Within transition-state theory on r²SCAN+rVV10 (no better than guessing on published processes), the initial uptake of MoCl5 after the inhibitor tris(dimethylamino)(methyl)silane (100 Pa; a full layer wherever it stays) on clean W(110) vs. a-Si3N4 bearing 4.3 NH2/nm² and 4.3 NH/nm² (precursor partial pressure 10 Pa) (remark: this method missed its lab check on sticking probabilities; first steps on ideal surfaces, not a film's selectivity; one patch of a glass that a learned potential made; the slab has a lower form; this approach missed its lab check on selectivity; uptake on Si3N4 may be too high; uptake on W(110) may be too high) is found to have a log10 of the uptake selectivity for W(110) over Si3N4 (ratio of rates) at 250 °C of 0.0, a log10 of the uptake selectivity for W(110) over Si3N4 (ratio of rates) at 400 °C of 0.1 and a log10 of the uptake selectivity for W(110) over Si3N4 (ratio of rates) at 550 °C of 0.5.